{"formula": "α-alumina", "sg": "R-3c", "case": "Ca_{Al}–Ga_{Al}, charge 0, spin 1/2, about C1 symmetry, nucleus: Al with 6 O at 1.84 to 1.95 Å, 1.95 Å from the atom with the most spin", "xc": "PBEsol on HSE06 geometries", "remark": "the isotropic part lacks core polarization", "²⁷Al isotropic hyperfine coupling constant [MHz]": -7.99, "b(²⁷Al) = (A∥ − A_iso)/2 [MHz]": 1.72}
{"formula": "w-aluminum nitride", "case": "Ge_{Al}–V_{N}, charge -3, spin 1/2, about Cs symmetry, nucleus: Al with 4 N at 1.81 to 1.94 Å, 3.27 Å from the atom with the most spin, mean of 2 alike", "xc": "DD-PBE0 on HSE06 geometries", "remark": "the isotropic part lacks core polarization", "²⁷Al isotropic hyperfine coupling constant [MHz]": -4.50, "b(²⁷Al) = (A∥ − A_iso)/2 [MHz]": 0.22}
{"formula": "wurtzite gallium nitride", "case": "Al_{Ga}–Ca_{Ga}, charge 0, spin 1/2, about C1 symmetry, nucleus: Al with 4 N at 1.84 to 1.91 Å, part of the defect, 5.34 Å from the atom with the most spin", "xc": "DD-PBE0 on HSE06 geometries", "remark": "the isotropic part lacks core polarization", "²⁷Al isotropic hyperfine coupling constant [MHz]": -0.47, "b(²⁷Al) = (A∥ − A_iso)/2 [MHz]": 0.14}
{"formula": "4H-silicon carbide", "case": "Al_{Si}–Si_{C}, 4H polytype, charge 0, spin 1/2, on the quasi-cubic site of C and the quasi-cubic site of Si, about C3v symmetry, nucleus: Al with 3 C at 1.93 Å and 1 Si at 2.36 Å, part of the defect, 2.36 Å from the atom with the most spin", "xc": "DD-PBE0 on HSE06 geometries", "remark": "the isotropic part lacks core polarization", "²⁷Al isotropic hyperfine coupling constant [MHz]": -16.3, "b(²⁷Al) = (A∥ − A_iso)/2 [MHz]": 17.3}
{"formula": "anatase titanium dioxide", "sg": "I41/amd", "case": "Al_{Ti}–Y_{Ti}, charge -1, spin 1/2, about Cs symmetry, nucleus: Al with 6 O at 1.85 to 2.03 Å, part of the defect, 2.03 Å from the atom with the most spin", "xc": "PBEsol on HSE06 geometries", "remark": "this charge is never the stable one; the isotropic part lacks core polarization", "²⁷Al isotropic hyperfine coupling constant [MHz]": -13.6, "b(²⁷Al) = (A∥ − A_iso)/2 [MHz]": 0.73}
{"formula": "β-silicon nitride", "sg": "P63/m", "case": "Al_{Si}–B_{Si}, charge -1, spin 1/2, about Cs symmetry, nucleus: Al with 4 N at 1.82 to 1.90 Å, part of the defect, 1.9 Å from the atom with the most spin", "xc": "HSE", "remark": "the isotropic part lacks core polarization", "²⁷Al isotropic hyperfine coupling constant [MHz]": -25.5, "b(²⁷Al) = (A∥ − A_iso)/2 [MHz]": -0.35}
{"formula": "monoclinic ZrO2", "sg": "P21/c", "case": "Al on Zr's site next to Ta on Zr's site, charge +1, spin 1/2, about C1 symmetry, nucleus: Al with 6 O at 1.85 to 2.07 Å, part of the defect, 2.07 Å from the atom with the most spin", "xc": "HSE", "remark": "a lower, rearranged state exists; the isotropic part lacks core polarization", "²⁷Al isotropic hyperfine coupling constant [MHz]": -16.7, "b(²⁷Al) = (A∥ − A_iso)/2 [MHz]": 0.89}